Crystal, Space group, System, Theory, Theoretical band-gap energy [eV]
MgPt5Al2, I4/mmm, "(100) surface, 4.0 Å film", hybrid DFT (HSE06), 0.00
Al4AsSb3, P3m1, "(11-20) surface, 10.6 Å film", LAK, 1.54